First-principles data

| Crystal | Space group | Case | Theory | Remark | B displacement from the ideal lattice site [Å] |
|---|---|---|---|---|---|
| GaInZnO4 | R3m, No. 160 | boron-for-oxygen substitution, ordered model, (3 Ga + 1 Zn)-coordinated O site, charge +3, B relaxed off the site, like an interstitial beside a vacancy | r²SCAN | its structure depends on the supercell's size | 2.55 |